Calculated properties

Ag3Gd2RbTe5 (Cmcm)
functional: HSE06
calculated min. direct gap: 1.54 eV
calculated fundamental gap including spin–orbit effects: 1.37 eV

Pt2CoCs2Se4 (Fmmm)
functional: r2SCAN+rVV10
net magnetic moment μ: 0.00 μ_B/atom

C8H7ClFNO (Cc)
functional: r2SCAN+rVV10 shifted to the HSE06 gap
photon energy hν at the 1 per micron onset of direct absorption: 4.64 eV
calculated absorption onset energy minus bandgap: 0.01 eV
photon energy hν at the 10 per micron onset of direct absorption: 4.69 eV
α_dir(589 nm): 0.00 per μm
ideal solar cell efficiency for a 0.5 μm thick absorber with direct absorption only: 0.0 %

ordered TiPdCuGa0.5Al0.5 (P-4m2)
functional: r2SCAN
absorptive part of the interband relative permittivity at 0.5 eV: 4.6
absorptive part of the interband relative permittivity at 0.75 eV: 34
absorptive part of the interband relative permittivity at 1 eV: 44
absorptive part of the interband relative permittivity at 1.25 eV: 35
absorptive part of the interband relative permittivity at 1.5 eV: 22
absorptive part of the interband relative permittivity at 2 eV: 14

FrGdS2 (R-3m)
functional: r2SCAN+rVV10
electric field gradient (EFG) V_zz at sulfur nuclei: -0.077 ×10²¹ V/m²
EFG asymmetry parameter η at the S site: 0.15
absolute value of eQV_zz/h at the sulfur nucleus: 0.130 MHz
highest S NQR frequency: 0.065 MHz

Pd6TiMg (P4/mmm)
functional: r2SCAN
reflectance trough wavelength: 400 nm
dip reflectivity R_dip: 61 %

Ti2Rb2Se5 (C2/c)
functional: r2SCAN+rVV10
shortest Ti–Se bond length: 2.39 angstrom
shortest Rb–Se bond length: 3.33 angstrom

rocksalt lanthanum monosulfide (Fm-3m)
functional: r2SCAN+rVV10
La 5d electron count per atom (filled states): 2.1
La 4f electron count per atom (filled states): 0.2
lanthanum 4f band centre (filled states only, Fermi level at zero): -2.43 eV
S 3p electron count per atom (filled states): 4.5
sulfur 3p band centre (filled states only, Fermi level at zero): -4.65 eV

C10H8Cl2MnN2 (Pban)
functional: r2SCAN+rVV10
net magnetic moment μ: 0.00 μ_B/atom

ScTmO2Se (P21/m)
functional: r2SCAN
energy separation between the two highest valence bands: 0.29 eV

ordered BaGa3.5Al0.5 (P-4m2)
functional: r2SCAN
ħω_p (intraband, unscreened): 3.85 eV
lowest bare plasma energy over all polarisations: 2.42 eV
lowest plasmon energy ħω_pl: 12.12 eV
solar absorptance at zero transmittance: 39 %
daylight transmission at 10 nm thickness: 15 %
spectral width of the hyperbolic regime: 0.00 eV

Sc2Y4C3S3 (C2/c)
functional: r2SCAN
dE_g/dP: -22.3 meV/GPa
calculated bandgap volume deformation potential α_V: 2.56 eV
calculated derivative of the smallest direct gap with respect to ln V: 2.44 eV
bulk modulus: 115 GPa

beta-tin selenide
functional: r2SCAN+rVV10
CBM effective mass: 0.19 m_e

titanium(III) sulfide (P-31c)
functional: r2SCAN
real part of the dielectric constant at a wavelength of 633 nm: 3.9
imaginary part of the relative permittivity at 633 nm: 6.4

K2CaZr(C2O4)4·8H2O (I-4)
functional: r2SCAN+rVV10
elastic tensor component C16: -2.9 GPa

C38H22Br2N2O6Zn (P-1)
functional: r2SCAN+rVV10
mean Bader atomic volume of nitrogen: 12.7 Å³
mean Bader atomic volume of hydrogen: 6.3 Å³
mean Bader atomic volume of zinc: 8.8 Å³
mean Bader atomic volume of carbon: 10.2 Å³
mean Bader atomic volume of oxygen: 15.9 Å³
mean Bader atomic volume of bromine: 37.8 Å³